bare Al(111) substrate, ordered monolayer of the alkyne C14H26 (R-C≡CH → RCC* + ½ H2, R = dodecyl), coverage 4.15 molecules nm⁻², 2 per surface cell; r²SCAN+rVV10 on rev-vdW-DF2 geometries (remark: this kind of calculation missed its lab check; such changes were mostly too negative; a thicker slab binds a little more weakly); work function shift ΔΦ on coating -1.51 eV
bare tetragonal SrTiO3(001), TiO2-ended, ordered monolayer of the carboxylic acid C5H10O2 (R-COOH → RCOO* + H*, R = butyl, H* on a surface anion), 3.3 molecules per nm², 1 per cell; BEEF-vdW on rev-vdW-DF2 geometries (remark: this kind of calculation missed its lab check; such changes were mostly too negative); coating-induced vacuum level shift without band bending -0.72 eV
bare m-ZrO2(001) surface, ordered monolayer of the carboxylic acid C9H18O2 (R-COOH → RCOO* + H*, R = octyl, H* on a surface anion), coverage 3.73 molecules nm⁻², 1 per surface cell; BEEF-vdW on rev-vdW-DF2 geometries (remark: this kind of calculation missed its lab check; such changes were mostly too negative; the surface may rebuild to a lower form; includes a rearrangement of the surface); coating-induced vacuum level shift without band bending -1.59 eV
bare Au(111) substrate, ordered monolayer of the phosphonic acid C18H39O3P (R-PO(OH)2 → RPO3* + H2, R = octadecyl), coverage 3.43 molecules nm⁻², 1 per surface cell; BEEF-vdW on rev-vdW-DF2 geometries (remark: this kind of calculation missed its lab check; such changes were mostly too negative; without the herringbone reconstruction); work function shift ΔΦ on coating 0.23 eV
hydroxylated rutile SnO2(110), with 4.7 terminal OH and 4.7 bridging OH per nm², ordered monolayer of the silanetriol C6H8O3Si (O-H* + R-Si(OH)3 → O-Si(OH)2R* + H2O, R = phenyl), coverage 4.66 molecules nm⁻², 2 per surface cell; optB88-vdW on rev-vdW-DF2 geometries (remark: this kind of calculation missed its lab check; sensitive to the slab's thickness; such changes were mostly too negative; the silanes aren't cross-linked; includes a rearrangement of the surface; may be far off, as the layer closes the slab's gap); coating-induced vacuum level shift without band bending -0.65 eV
clean (1-102) facet of α-phase Al2O3, ordered monolayer of the thiol C12H26S (R-SH → RS* + H*, R = dodecyl, H* on a surface anion), coverage 2.74 molecules nm⁻², 2 per surface cell; r²SCAN+rVV10 on rev-vdW-DF2 geometries (remark: this kind of calculation missed its lab check; such changes were mostly too negative); coating-induced vacuum level shift without band bending 0.24 eV
bare Pt(111) substrate, ordered monolayer of the alkyne C10H18 (R-C≡CH → RCC* + ½ H2, R = octyl), coverage 5 molecules nm⁻², 1 per surface cell; rev-vdW-DF2 (remark: this kind of calculation missed its lab check; such changes were mostly too negative); work function shift ΔΦ on coating -2.29 eV